DFT results

At the PBEsol+D3(BJ) level, BaSrAuSb in F-43m shows an average volume per atom of 30 Å³ per atom.
According to MACE-MPA-0 (machine-learned potential), Ba2LaO4Sr in C2/m has an average volume per atom of 20 Å³ per atom.